{"compound": "bare a-InGaZnO₄ surface", "system": "surface Ga atom (bonded to 4 O, and to Cl of the adsorbate; 1.8 Å below the adsorbate-free surface's top heavy atom) beside intact adsorbed SiHCl3, adsorbed at a surface density of 0.86 × 10¹⁴ per cm²", "method": "PBEsol ΔSCF on r2SCAN+rVV10 geometries", "remark": "its lab check passed, but had no case like this; one small patch, and a learned potential made the glass; partly dissociated, with a bond stretched by over 18%; at best metastable, as a reacted form is lower", "core-level Ga 2p3/2 binding-energy shift (relative to the substrate's own line) [eV]": 0.11}